First-principles data

With GGA-PBEsol, we obtain for ScInSe₃ (P2₁/m) an avg. NN distance at the Sc site (6 neighbors) of 2.699 Å. Calculations on ordered Sc₂S₀.₅Se₂.₅ (C2/m) with r2SCAN meta-GGA yield an avg. NN distance at the Sc site (6 neighbors) of 2.689 Å. With r2SCAN+D3(BJ), we obtain for ordered Sc₂S₀.₅Se₀.₅Te₂ (Pm) an avg. NN distance at the Sc site (6 neighbors) of 2.860 Å. Calculations on RhScBr₆ (C2) with HSE06+D3 yield an avg. NN distance at the Sc site (6 neighbors) of 2.641 Å. With r2SCAN+D3(BJ), we obtain for BiIn₂ScTe₆ (Cm) an avg. NN distance at the Sc site (6 neighbors) of 2.967 Å. With r2SCAN+D3(BJ), we obtain for Sc3AsS2Se4 (Cm) an avg. NN distance at the Sc site (6 neighbors) of 2.654 Å. With HSE06 hybrid DFT, we obtain for LuScNb₂O₈ (Cm) an avg. NN distance at the Sc site (6 neighbors) of 2.132 Å. Calculations on Na2ScSbTe4 (P2/m) with r2SCAN meta-GGA yield an avg. NN distance at the Sc site (6 neighbors) of 2.972 Å. With GGA-PBEsol, we obtain for Sr₂YScAg₂Se₆ (Cm) an avg. NN distance at the Sc site (6 neighbors) of 2.743 Å. Calculations on ScSb3Se3Te3 (Pm) with r2SCAN+rVV10 yield an avg. NN distance at the Sc site (6 neighbors) of 2.855 Å. Calculations on Sc2STeSe (P2/m) with r2SCAN+rVV10 yield an avg. NN distance at the Sc site (6 neighbors) of 2.727 Å. Calculations on Sc₄GaPS₂ (P2/m) with r2SCAN meta-GGA yield an avg. NN distance at the Sc site (6 neighbors) of 2.662 Å.